With r2SCAN+rVV10, we obtain for TaO2Cl (Cmcm) an elastic constant C44 of 12.4 GPa, an elastic constant C55 of 55.0 GPa and an elastic constant C66 of 18.7 GPa. Calculations on Tl2CN2 (P-1) with r2SCAN+rVV10 yield an elastic constant C44 of 6.3 GPa, an elastic constant C55 of 12.0 GPa, an elastic constant C66 of 17.9 GPa, an elastic constant C14 of 2.5 GPa, an elastic constant C15 of -3.3 GPa and an elastic constant C16 of -0.3 GPa. Calculations on Rb₃Cr(O₂)₄ (I-42m, tetragonal) with r2SCAN yield an elastic constant C11 of 78.1 GPa, an elastic constant C12 of 24.6 GPa, an elastic constant C13 of 18.2 GPa, an elastic constant C33 of 53.9 GPa, an elastic constant C44 of 12.8 GPa and an elastic constant C66 of 13.1 GPa. With r2SCAN, we obtain for Ca₃F₇ (C2/m, monoclinic) an elastic constant C44 of 40.0 GPa, an elastic constant C55 of 44.3 GPa, an elastic constant C66 of 38.2 GPa, an elastic constant C15 of 12.6 GPa, an elastic constant C25 of -1.9 GPa and an elastic constant C35 of 22.5 GPa. With r2SCAN, we obtain for TiNbB3 (Cmcm) an elastic constant C44 of 244 GPa, an elastic constant C55 of 255 GPa and an elastic constant C66 of 245 GPa. With r2SCAN, we obtain for MgRh₂Zn₃Si₂ (P3m1, trigonal) an elastic constant C11 of 275 GPa, an elastic constant C12 of 147 GPa, an elastic constant C13 of 51.2 GPa, an elastic constant C33 of 207 GPa, an elastic constant C44 of 61.0 GPa and an elastic constant C14 of -5.0 GPa. Calculations on Ir₆ZnAl₅ (Cmmm, orthorhombic) with r2SCAN yield an elastic constant C11 of 437 GPa, an elastic constant C12 of 150 GPa, an elastic constant C13 of 162 GPa, an elastic constant C22 of 437 GPa, an elastic constant C23 of 161 GPa and an elastic constant C33 of 427 GPa. Calculations on marcasite-type FeSe₂ (Pnnm, orthorhombic) with r2SCAN yield an elastic constant C11 of 248 GPa, an elastic constant C12 of 41.9 GPa, an elastic constant C13 of 81.3 GPa, an elastic constant C22 of 310 GPa, an elastic constant C23 of 38.0 GPa and an elastic constant C33 of 246 GPa.